First-principles data

Calculations on MoOI(ads) on O-precovered Mo(110) with an O areal density of 10.7 × 10^14 cm⁻² (surface cell area 1.12 nm²) with rev-vdW-DF2 (remark: the layer rearranges into a higher form than its reference, and a lower one may exist; the layer has a lower arrangement that the search missed) yield a minimum Mo-Mo bond length between adsorbate and surface of 2.43 Å, a closest I(ads)–Mo(surf) contact of 2.98 Å, a closest O(ads)–Mo(surf) contact of 2.06 Å, a r(Mo–I) within the adsorbate of 2.77 Å and a r(Mo–O) within the adsorbate of 2.06 Å.